{"compound": "Ge₂BiSb₃Te₈", "space_group": "No. 8", "method": "DFT-LDA", "remark": "doubtful: it includes the strain energy of another functional's geometry", "energy of mixing from GeSb2Te4 and GeBi2Te4 in the R3m structure [meV/atom]": 0.984}
{"compound": "GeBiSbTe₄", "space_group": "No. 8", "method": "r2SCAN+rVV10", "remark": "doubtful: it includes the strain energy of another functional's geometry", "energy of mixing from GeSb2Te4 and GeBi2Te4 in the R3m structure [meV/atom]": 1.390}
{"compound": "Ge₂Bi₃SbTe₈", "space_group": "No. 8", "method": "rev-vdW-DF2", "energy of mixing from GeSb2Te4 and GeBi2Te4 in the R3m structure [meV/atom]": 0.749}